- Ru(0001) (clean surface), surface Ru atom (bonded to 9 Ru, and to 2 C and Ru of the adsorbate; level with the adsorbate-free surface's top heavy atom) beside the adsorbed product of the step Ru(dmbd)(CO)3 → Ru(dmbd)(CO)2* + CO* (dmbd = 2,3-dimethylbutadiene), adsorbed at a surface density of 0.99 × 10¹⁴ per cm²: r2SCAN+rVV10 (remark: the product may have lower forms) lower end of the Ru–Ru bond-length range 2.58 Å, length of the longest ruthenium–ruthenium bond 2.82 Å, shortest surface–adsorbate Ru–C distance 2.18 Å, d_max(Ru–C) to the adsorbate 2.39 Å, Ru–Ru(adsorbate) bond length 2.55 Å
- InGaZnO4 in P2/m, vacancy of Ga, Ga and Zn ordered in rows, charge 0, spin 1/2, about C1 symmetry, nucleus: In with 6 O at 2.13 to 2.22 Å, 4.74 Å from the atom with the most spin: HSE06 (remark: the state is in doubt; the isotropic part lacks core polarization) A_iso(¹¹⁵In) -7.07 MHz, anisotropic ¹¹⁵In hyperfine interaction constant b (A∥ = a + 2b) -0.21 MHz
- [Pt(CH3N5)(OH)(H2O)2]⁺ cation in water, square planar, singlet, ligand bound by 1 ring N, protonated at ring N; ligand, in any protonation state: 5-aminotetrazolate: B3LYP-D4/C-PCM with 12 explicit outer waters Pt–N(ligand ring) bond length (mean) 2.011 Å, average Pt–O distance to the hydroxo ligands 2.009 Å, mean bond length ⟨Pt–O_w⟩ 2.068 Å, H-bond count with outer waters (solute as donor) 6, total number of HBs accepted from the outer solvating waters 4
- amorphous Si3N4 slab terminated by NH2 (4.3 nm⁻²) and NH (4.3 nm⁻²), Cl atom (bonded to Hf; one of 4 alike) of intact adsorbed HfCl4, adsorbed at a surface density of 0.86 × 10¹⁴ per cm²: HSE06 ΔSCF on r2SCAN+rVV10 geometries (remark: not checked against measurements; one small patch, and a learned potential made the glass; the surface is metastable, as it has a lower form) ΔBE(Cl 2p3/2) vs. Cl bonded to Hf in HfCl4(g) -3.78 eV